Computed values

the aqueous equilibrium [AsCl(OH)2] + Cl⁻ + H⁺ ⇌ [AsCl2(OH)] + H2O by PBE0-D3(BJ)/SMD//B3LYP-D4 with no outer waters and a literature proton hydration energy (remark: not checked against measurements, and ωB97M-V/SMD's mean absolute error on binding constants is 8.1 log units) → log10 of the equilibrium constant at 25 °C 4.8
aqueous equilibrium [Zr(OH)4(H2O)2] + HSO3⁻ + H⁺ ⇌ [Zr(SO3)(OH)2(H2O)4], ligand, in any protonation state: sulfite by r²SCAN-D4/SMD//B3LYP-D4 with 12 explicit outer waters (remark: not checked against measurements, and ωB97M-V/SMD's mean absolute error on binding constants is 1.8 log units) → log10 of the equilibrium constant at 25 °C 8.0
formation of [WO(C<sub>4</sub>H<sub>4</sub>O<sub>6</sub>)(OH)<sub>2</sub>(H<sub>2</sub>O)] from [WO<sub>2</sub>(OH)<sub>2</sub>(H<sub>2</sub>O)<sub>2</sub>] and C<sub>4</sub>H<sub>6</sub>O<sub>6</sub> in aqueous solution with release of 2 H<sub>2</sub>O, ligand, in any protonation state: L-tartrate by DLPNO-CCSD(T)/CBS//B3LYP-D4 plus ωB97M-V/SMD solvation with no outer waters (remark: not checked against measurements, and ωB97M-V/SMD's mean absolute error on binding constants is 8.1 log units) → log10 of the equilibrium constant at 25 °C 2.5
[WF<sub>4</sub>(OH)(H<sub>2</sub>O)](aq) + HF(aq) = [WF<sub>5</sub>(H<sub>2</sub>O)](aq) + H<sub>2</sub>O by PBE0-D3(BJ)/SMD//B3LYP-D4 with no outer waters (remark: not checked against measurements, and ωB97M-V/SMD's mean absolute error on binding constants is 8.1 log units) → log10 of the equilibrium constant at 25 °C 1.4
reaction of [GeCl(OH)<sub>4</sub>]⁻ with Cl⁻ and H⁺ in water to give [GeCl<sub>2</sub>(OH)<sub>3</sub>]⁻ and H<sub>2</sub>O by PBE0-D3(BJ)/SMD//B3LYP-D4 with no outer waters and a literature proton hydration energy (remark: not checked against measurements, and ωB97M-V/SMD's mean absolute error on binding constants is 8.1 log units) → log10 of the equilibrium constant at 25 °C 9.1
aqueous equilibrium [SiO2(OH)2]²⁻ + C2H5NO2 + H2O ⇌ [Si(C2H4NO2)(OH)5]²⁻, ligand, in any protonation state: glycinate by ωB97M-V/SMD//B3LYP-D4 with 12 explicit outer waters plus a DLPNO-CCSD(T) correction found without them (remark: not checked against measurements, and ωB97M-V/SMD's mean absolute error on binding constants is 1.8 log units) → log10 of the equilibrium constant at 25 °C -9.1
exchange equilibrium [SiF<sub>5</sub>(OH)]^2- + HF <=> [SiF<sub>6</sub>]^2- + H<sub>2</sub>O in aqueous medium by PBE0-D3(BJ)/SMD//B3LYP-D4 with no outer waters (remark: not checked against measurements, and ωB97M-V/SMD's mean absolute error on binding constants is 8.1 log units) → log10 of the equilibrium constant at 25 °C 11.2
equilibrium in water between reactants [VOF<sub>2</sub>(H<sub>2</sub>O)<sub>3</sub>]⁺ + HF and products [VOF<sub>2</sub>(HF)(H<sub>2</sub>O)<sub>2</sub>]⁺ + H<sub>2</sub>O by r²SCAN-D4/SMD//B3LYP-D4 with no outer waters (remark: not checked against measurements, and ωB97M-V/SMD's mean absolute error on binding constants is 8.1 log units) → log10 of the equilibrium constant at 25 °C -4.4
addition of HF to [HfF(OH)(H<sub>2</sub>O)<sub>5</sub>]²⁺ to form [HfF<sub>2</sub>(H<sub>2</sub>O)<sub>6</sub>]²⁺ in aqueous solution by DLPNO-CCSD(T)/CBS//B3LYP-D4 plus ωB97M-V/SMD solvation with no outer waters (remark: not checked against measurements, and ωB97M-V/SMD's mean absolute error on binding constants is 8.1 log units) → log10 of the equilibrium constant at 25 °C 7.6
exchange equilibrium [SiO(C<sub>6</sub>H<sub>4</sub>O<sub>2</sub>)(OH)<sub>2</sub>]^2- + C<sub>6</sub>H<sub>6</sub>O<sub>2</sub> <=> [Si(C<sub>6</sub>H<sub>4</sub>O<sub>2</sub>)<sub>2</sub>(OH)<sub>2</sub>]^2- + H<sub>2</sub>O in aqueous medium, ligand, in any protonation state: catecholate by r²SCAN-D4/SMD//B3LYP-D4 with 12 explicit outer waters (remark: not checked against measurements, and ωB97M-V/SMD's mean absolute error on binding constants is 1.8 log units) → log10 of the equilibrium constant at 25 °C 7.1
equilibrium in water between reactants [VOF<sub>3</sub>(OH)(H<sub>2</sub>O)]⁻ + HF and products [VOF<sub>4</sub>(H<sub>2</sub>O)]⁻ + H<sub>2</sub>O by ωB97M-V/SMD//B3LYP-D4 with no outer waters (remark: not checked against measurements, and ωB97M-V/SMD's mean absolute error on binding constants is 8.1 log units) → log10 of the equilibrium constant at 25 °C 7.0, standard Gibbs energy of reaction at 25 °C -40.1 kJ/mol
[Hf(OH)<sub>4</sub>(H<sub>2</sub>O)<sub>2</sub>](aq) + C<sub>2</sub>H<sub>4</sub>O<sub>3</sub>(aq) = [Hf(C<sub>2</sub>H<sub>2</sub>O<sub>3</sub>)(OH)<sub>2</sub>(H<sub>2</sub>O)<sub>3</sub>](aq) + H<sub>2</sub>O, ligand, in any protonation state: glycolate by ωB97M-V/C-PCM//B3LYP-D4 with no outer waters (remark: not checked against measurements, and ωB97M-V/SMD's mean absolute error on binding constants is 8.1 log units) → log10 of the equilibrium constant at 25 °C 5.4
[CrO<sub>2</sub>(O<sub>2</sub>)(H<sub>2</sub>O)](aq) + H<sub>2</sub>O<sub>2</sub>(aq) = [CrO(O<sub>2</sub>)<sub>2</sub>(H<sub>2</sub>O)](aq) + H<sub>2</sub>O, ligand, in any protonation state: peroxide by ωB97M-V/SMD//B3LYP-D4 with 12 explicit outer waters plus a DLPNO-CCSD(T) correction found without them (remark: not checked against measurements, and ωB97M-V/SMD's mean absolute error on binding constants is 1.8 log units; a large T1 diagnostic) → log10 of the equilibrium constant at 25 °C 3.2
the aqueous equilibrium [MoO2(OH)2(H2O)] + C6H6O3 ⇌ [MoO2(C6H5O3)(OH)(H2O)] + H2O, ligand, in any protonation state: maltolate by ωB97M-V/SMD//B3LYP-D4 with 12 explicit outer waters (remark: not checked against measurements, and ωB97M-V/SMD's mean absolute error on binding constants is 1.8 log units) → log10 of the equilibrium constant at 25 °C 8.5, standard Gibbs energy of reaction at 25 °C -48.3 kJ/mol
formation of [Ta(C<sub>4</sub>H<sub>2</sub>O<sub>4</sub>)(OH)<sub>3</sub>(H<sub>2</sub>O)] from [TaO(OH)<sub>3</sub>(H<sub>2</sub>O)<sub>2</sub>] and C<sub>4</sub>H<sub>4</sub>O<sub>4</sub> in aqueous solution with release of 2 H<sub>2</sub>O, ligand, in any protonation state: maleate by ωB97M-V/SMD//B3LYP-D4 with 12 explicit outer waters plus a DLPNO-CCSD(T) correction found without them (remark: not checked against measurements, and ωB97M-V/SMD's mean absolute error on binding constants is 1.8 log units) → log10 of the equilibrium constant at 25 °C -0.4
the aqueous equilibrium [Ge(OH)6]²⁻ + C2H5NO2 ⇌ [Ge(C2H4NO2)(OH)5]²⁻ + H2O, ligand, in any protonation state: glycinate by PBE0-D3(BJ)/SMD//B3LYP-D4 with 12 explicit outer waters (remark: not checked against measurements, and ωB97M-V/SMD's mean absolute error on binding constants is 1.8 log units) → log10 of the equilibrium constant at 25 °C 0.9
the aqueous equilibrium [RuO(HO2)(O2)(OH)(H2O)2] + H2O2 ⇌ [RuO(HO2)2(O2)(H2O)] + 2 H2O, ligand, in any protonation state: peroxide by ωB97M-V/SMD//B3LYP-D4 with 12 explicit outer waters (remark: not checked against measurements, and ωB97M-V/SMD's mean absolute error on binding constants is 1.8 log units; a ligand is largely a radical, so the oxidation state is only formal; a structure keeps a stray imaginary mode) → log10 of the equilibrium constant at 25 °C 2.1, standard Gibbs energy of reaction at 25 °C -11.7 kJ/mol
the aqueous equilibrium [NbO(OH)4(H2O)]⁻ + C6H6O2 ⇌ [NbO(C6H4O2)(OH)2(H2O)]⁻ + 2 H2O, ligand, in any protonation state: catecholate by r²SCAN-D4/SMD//B3LYP-D4 with 12 explicit outer waters (remark: not checked against measurements, and ωB97M-V/SMD's mean absolute error on binding constants is 1.8 log units) → log10 of the equilibrium constant at 25 °C 8.2
the aqueous equilibrium [B(OH)4]⁻ + C3H4O4 ⇌ [B(C3H2O4)(OH)2]⁻ + 2 H2O, ligand, in any protonation state: malonate by ωB97M-V/SMD//B3LYP-D4 with no outer waters (remark: not checked against measurements, and ωB97M-V/SMD's mean absolute error on binding constants is 8.1 log units) → log10 of the equilibrium constant at 25 °C 11.7, standard Gibbs energy of reaction at 25 °C -66.8 kJ/mol
the aqueous equilibrium [MoO(OH)3(H2O)] + HF ⇌ [MoOF(OH)2(H2O)2] by ωB97M-V/SMD//B3LYP-D4 with no outer waters (remark: not checked against measurements, and ωB97M-V/SMD's mean absolute error on binding constants is 8.1 log units) → log10 of the equilibrium constant at 25 °C 6.2, standard Gibbs energy of reaction at 25 °C -35.2 kJ/mol
aqueous equilibrium [CrO3Cl]⁻ + Cl⁻ + H⁺ ⇌ [CrO2Cl2(OH)]⁻ by ωB97M-V/SMD//B3LYP-D4 with 12 explicit outer waters plus a DLPNO-CCSD(T) correction found without them (remark: not checked against measurements, and ωB97M-V/SMD's mean absolute error on binding constants is 1.8 log units; a large T1 diagnostic; a species often fell apart among outer waters) → log10 of the equilibrium constant at 25 °C -9.2
aqueous equilibrium [Si(C6H4O2)(OH)3]⁻ + C6H6O2 ⇌ [Si(C6H4O2)2(OH)]⁻ + 2 H2O, ligand, in any protonation state: catecholate by ωB97M-V/SMD//B3LYP-D4 with no outer waters (remark: not checked against measurements, and ωB97M-V/SMD's mean absolute error on binding constants is 8.1 log units) → log10 of the equilibrium constant at 25 °C 4.8, standard Gibbs energy of reaction at 25 °C -27.2 kJ/mol
aqueous equilibrium [Ge(OH)5]⁻ + H3PO4 ⇌ [Ge(HPO4)(OH)3]⁻ + 2 H2O, ligand, in any protonation state: phosphate by r²SCAN-D4/SMD//B3LYP-D4 with no outer waters (remark: not checked against measurements, and ωB97M-V/SMD's mean absolute error on binding constants is 8.1 log units) → log10 of the equilibrium constant at 25 °C 9.9
binding of C<sub>2</sub>H<sub>5</sub>NO<sub>2</sub> to [Ge(OH)<sub>4</sub>] in water to give [Ge(C<sub>2</sub>H<sub>4</sub>NO<sub>2</sub>)(OH)<sub>3</sub>(H<sub>2</sub>O)], ligand, in any protonation state: glycinate by ωB97M-V/SMD//B3LYP-D4 with no outer waters (remark: not checked against measurements, and ωB97M-V/SMD's mean absolute error on binding constants is 8.1 log units) → log10 of the equilibrium constant at 25 °C -2.1, standard Gibbs energy of reaction at 25 °C 11.8 kJ/mol
[ZrF<sub>3</sub>(OH)(H<sub>2</sub>O)<sub>4</sub>](aq) + HF(aq) = [ZrF<sub>4</sub>(H<sub>2</sub>O)<sub>4</sub>](aq) + H<sub>2</sub>O by PBE0-D3(BJ)/SMD//B3LYP-D4 with no outer waters (remark: not checked against measurements, and ωB97M-V/SMD's mean absolute error on binding constants is 8.1 log units) → log10 of the equilibrium constant at 25 °C 10.2
[Si(OH)<sub>4</sub>](aq) + C<sub>2</sub>H<sub>5</sub>NO<sub>2</sub>(aq) = [Si(C<sub>2</sub>H<sub>4</sub>NO<sub>2</sub>)(OH)<sub>3</sub>](aq) + H<sub>2</sub>O, ligand, in any protonation state: acetohydroxamate by ωB97M-V/SMD//B3LYP-D4 with no outer waters (remark: not checked against measurements, and ωB97M-V/SMD's mean absolute error on binding constants is 8.1 log units) → log10 of the equilibrium constant at 25 °C -1.5, standard Gibbs energy of reaction at 25 °C 8.5 kJ/mol
formation of [Ta(H<sub>2</sub>PO<sub>2</sub>)(OH)<sub>4</sub>(H<sub>2</sub>O)] from [TaO(OH)<sub>3</sub>(H<sub>2</sub>O)<sub>2</sub>], H<sub>2</sub>PO<sub>2</sub>⁻ and H⁺ in aqueous solution with release of H<sub>2</sub>O, ligand, in any protonation state: hypophosphite by PBE0-D3(BJ)/SMD//B3LYP-D4 with 12 explicit outer waters (remark: not checked against measurements, and ωB97M-V/SMD's mean absolute error on binding constants is 1.8 log units) → log10 of the equilibrium constant at 25 °C 6.0
equilibrium in water between reactants [VO<sub>2</sub>(OH)<sub>2</sub>]⁻ + HF and products [VO<sub>2</sub>F(OH)]⁻ + H<sub>2</sub>O by r²SCAN-D4/SMD//B3LYP-D4 with no outer waters (remark: not checked against measurements, and ωB97M-V/SMD's mean absolute error on binding constants is 8.1 log units) → log10 of the equilibrium constant at 25 °C 8.3
equilibrium in water between reactants [MoO<sub>3</sub>(OH)]⁻ + C<sub>2</sub>H<sub>6</sub>O<sub>2</sub> and products [MoO<sub>3</sub>(C<sub>2</sub>H<sub>5</sub>O<sub>2</sub>)]⁻ + H<sub>2</sub>O, ligand, in any protonation state: ethylene glycol by DLPNO-CCSD(T)/CBS//B3LYP-D4 plus ωB97M-V/SMD solvation with no outer waters (remark: not checked against measurements, and ωB97M-V/SMD's mean absolute error on binding constants is 8.1 log units) → log10 of the equilibrium constant at 25 °C -1.4
equilibrium in water between reactants [MoO<sub>3</sub>(OH)]⁻ + H<sub>2</sub>O<sub>2</sub> and products [MoO<sub>2</sub>(O<sub>2</sub>)(OH)]⁻ + H<sub>2</sub>O, ligand, in any protonation state: peroxide by r²SCAN-D4/SMD//B3LYP-D4 with no outer waters (remark: not checked against measurements, and ωB97M-V/SMD's mean absolute error on binding constants is 8.1 log units) → log10 of the equilibrium constant at 25 °C 5.6
[VO(OH)<sub>3</sub>](aq) + H<sub>4</sub>SiO<sub>4</sub>(aq) = [VO(H<sub>3</sub>SiO<sub>4</sub>)(OH)<sub>2</sub>](aq) + H<sub>2</sub>O, ligand, in any protonation state: silicate by PBE0-D3(BJ)/SMD//B3LYP-D4 with no outer waters (remark: not checked against measurements, and ωB97M-V/SMD's mean absolute error on binding constants is 8.1 log units) → log10 of the equilibrium constant at 25 °C 0.1
formation of [Ti(H<sub>2</sub>PO<sub>2</sub>)(OH)<sub>3</sub>(H<sub>2</sub>O)<sub>2</sub>] from [Ti(OH)<sub>4</sub>(H<sub>2</sub>O)<sub>2</sub>], H<sub>2</sub>PO<sub>2</sub>⁻ and H⁺ in aqueous solution with release of H<sub>2</sub>O, ligand, in any protonation state: hypophosphite by PBE0-D3(BJ)/SMD//B3LYP-D4 with 12 explicit outer waters (remark: not checked against measurements, and ωB97M-V/SMD's mean absolute error on binding constants is 1.8 log units) → log10 of the equilibrium constant at 25 °C 8.3